crystal, case, method, remark, "fragmentation energy, N → 3 + 3 atoms, both fragments adsorbed [eV]"
"Ru cluster of 6 atoms on the Si(111) surface, each top Si site bearing a single CH3", "lowest-energy isomer identified, without surface reaction", r2SCAN+rVV10, this method missed its lab check; rests on an intact structure that is metastable against reacting with the surface, 5.72
Cu6 adsorbed on single-layer 1T-SnS2, "lowest-energy isomer identified, without surface reaction", r2SCAN+rVV10, "this method missed its lab check; a much lower form may have been missed; a larger cell may hold a lower, longer shape; rests on an intact structure that is metastable against reacting with the surface", 1.90